Calculated properties

Within DFT-r2SCAN, an O atom (of a hydroxyl; neighbours In at 2.12 Å (which has 5 O), In at 2.40 Å (5 O); H at 0.979 Å; 0.98 Å from the defect) at interstitial H (charge +1; as a hydroxyl; nearest metals In at 2.6 Å, In at 2.6 Å, In at 3.0 Å, Ga at 3.0 Å and Zn at 3.3 Å) in amorphous InGaZnO4 of low density (4.75 g/cm³) (remark: not checked against measurements; a learned potential made the glass; without the cell's charged background, about 0.2 eV higher per unit of positive charge; with the core hole its sign may differ) is found to have an initial-state O 1s binding energy relative to the average for oxygen in the defect-free film of 0.91 eV and an O 1s binding energy shift without final-state effects, relative to the same atom in the absence of the defect of 0.92 eV.